DFT results

r²SCAN+rVV10 shifted to the HSE06 gap predicts that Ba3GaS4Cl (Pnma) has an E_onset (direct absorption, α = 1/μm) of 4.47 eV, a theoretical blueshift of the absorption onset from the bandgap of 0.27 eV, an E_onset (direct absorption, α = 10/μm) of 4.87 eV, an α at 589 nm (direct transitions only) of 0.00 per μm and an ideal solar cell efficiency for a 0.5 μm thick absorber with direct absorption only of 0.0 %. r²SCAN+rVV10 predicts that C₁₄H₁₂ClN₃OS (P1̄, no. 2) has an avg. Bader charge (C) of 0.26 e, an avg. Bader charge (H) of 0.15 e, an avg. Bader charge (O) of -1.20 e, an avg. Bader charge (N) of -1.33 e, an avg. Bader charge (S) of 0.02 e and an avg. Bader charge (Cl) of -0.25 e. r2SCAN gives Sc2Mg2Ni (I4/mmm) a scandium 3d density of states at the Fermi energy per eV per scandium atom of 0.53 and a nickel 3d density of states at the Fermi energy per eV per nickel atom of 0.41. r2SCAN predicts that PrP₃O₉·3H₂O (P6̄, no. 174) has an avg. Bader charge (Pr) of 2.46 e, an avg. Bader charge (H) of 0.62 e, an avg. Bader charge (P) of 3.88 e and an avg. Bader charge (O) of -1.49 e. r2SCAN gives P1 Pd6 Sb2 (P6̄2m, no. 189) a R at λ = 450 nm of 49 %, a R at λ = 550 nm of 56 %, a R at λ = 633 nm of 58 % and a R at λ = 650 nm of 58 %. HSE06 predicts that nowackiite (Cu₆Zn₃As₄S₁₂) has a theoretical minimum direct band gap of 1.73 eV and a theoretical SOC-corrected band gap of 1.63 eV. r2SCAN gives Ge1 Mo1 Zr1 (Pnma, no. 62) a volume-normalised absorption cross-section of a small spherical particle in water over 400–700 nm of 11 μm²/μm³ and a volume-normalised absorption cross-section of a small spherical particle in water over 700–1350 nm of 5.0 μm²/μm³. r²SCAN+U predicts that Co1 Cu1 F5 (C2/c, no. 15) has a shortest Co–F distance of 1.86 angstrom and a shortest Cu–F distance of 1.89 angstrom. r2SCAN gives Cs4Cd2PbSn (Amm2) a mean Bader basin volume V_Bader of Cs of 45.8 Å^3, a mean Bader basin volume V_Bader of Cd of 41.4 Å^3, a mean Bader basin volume V_Bader of Pb of 57.3 Å^3 and a mean Bader basin volume V_Bader of Sn of 56.1 Å^3. r²SCAN+rVV10 gives Ag1 Au1 Cl2 (C2/m, no. 12) an Ag 4d orbital occupancy per atom of 9.9, a centroid of the occupied Ag 4d PDOS (E_VBM = 0) of -2.46 eV, an Au 5d orbital occupancy per atom of 9.6, a centroid of the occupied Au 5d PDOS (E_VBM = 0) of -2.75 eV, a Cl 3p orbital occupancy per atom of 5.4 and a centroid of the occupied Cl 3p PDOS (E_VBM = 0) of -3.27 eV. r²SCAN shifted to the HSE06 gap gives Ca2 Mg1 Se3 (Immm, no. 71) an E_onset (direct absorption, α = 1/μm) of 3.45 eV, a theoretical blueshift of the absorption onset from the bandgap of 0.22 eV, an E_onset (direct absorption, α = 10/μm) of 4.10 eV, an α at 589 nm (direct transitions only) of 0.00 per μm and an ideal solar cell efficiency for a 0.5 μm thick absorber with direct absorption only of 1.4 %. GW (G₀W₀@r²SCAN) predicts that CrVO4-type InVO₄ has a theoretical band gap Eg of 5.37 eV. r²SCAN+rVV10 gives La2 S1 Se2 (Cmc2₁, no. 36) a density-of-states mass of conduction electrons of 0.47 m_e, a 300 K effective density of conduction-band states NC of 8.2e+18 per cm³, an energy difference between the first and second conduction bands of 0.96 eV, an effective mass of a hole (m*h) of 0.74 m_e, a valence-band density-of-states effective mass of 1.0 m_e and a 300 K effective density of valence-band states NV of 2.5e+19 per cm³. r2SCAN predicts that Cu5Zn (Cmmm) has a copper 3d density of states at the Fermi energy per eV per copper atom of 0.094 and a zinc 3d density of states at the Fermi energy per eV per zinc atom of 0.008. r2SCAN predicts that ZrCo5B2 (Immm) has a Zr 4d orbital occupancy per atom of 3.0, a centre of gravity of the occupied Zr 4d states with respect to the Fermi energy of -2.93 eV, a Co 3d orbital occupancy per atom of 7.8, a centre of gravity of the occupied Co 3d states with respect to the Fermi energy of -2.75 eV, a B 2p orbital occupancy per atom of 2.8 and a centre of gravity of the occupied B 2p states with respect to the Fermi energy of -4.35 eV. r2SCAN predicts that As4 Hf3 Ti1 (P3m1, no. 156) (remark: metallic, and in good metals electrons carry most of the heat) has a Pugh's ductility index (B/G) of 1.76, a longitudinal speed of sound of 4.91 km s⁻¹, a speed of sound (transverse waves) of 2.79 km s⁻¹, an average acoustic velocity of 3.10 km s⁻¹, a Debye temperature TD of 345 K and a κph,min of 0.81 W/m·K.